Computed values

[r²SCAN+DMFT at 600 K, paramagnetic] magnesium vanadium oxide (MgV2O5) in Cmcm, orthorhombic, double counting: following, kelvin: 600: paramagnet's largest lasting local moment along one axis by DMFT = 1.00 μB, largest instantaneous local moment along one axis by DMFT = 1.57 μB